Calculated properties

Nd2 Sb1 Te3 [#11]
functional: r²SCAN+rVV10
current spin polarisation (positive for majority spin): 0.0 %
RMS Fermi velocity vF,rms: 12.75 10⁵ m/s
lowest intraband plasma frequency over all polarization directions: 0.58 eV
product of bulk resistivity and electron mean free path: 33.9 10⁻¹⁶ Ω m²
ρλ along the best axis: 22.6 10⁻¹⁶ Ω m²
largest principal value of the plasma frequency tensor: 5.31 eV

Al1 Li2 Rh1 [#216]
functional: r2SCAN
r2SCAN resistivity of a square wire of width 8 nm at 300 K: 21.1 μΩ cm